Simulation summary

Calculations on PdCuAu (I4mm) with r2SCAN meta-GGA yield a ħω_p (intraband, unscreened) of 6.68 eV, a lowest principal unscreened plasma frequency of 6.63 eV, a LSPR quality factor −ε′/ε″ (λ = 633 nm) of 0.58, a solar absorptivity of the opaque material of 32 %, a daylight transmission at 10 nm thickness of 29 % and a spectral width of the indefinite-permittivity range of 0.00 eV.

With r2SCAN meta-GGA, we obtain for Pd₅AuAl₆ (Cmmm) a ħω_p (intraband, unscreened) of 7.72 eV, a lowest principal unscreened plasma frequency of 7.53 eV, a position of the lowest plasmon resonance of 17.89 eV, a LSPR quality factor −ε′/ε″ (λ = 633 nm) of 1.5, a solar absorptivity of the opaque material of 28 % and a daylight transmission at 10 nm thickness of 55 %.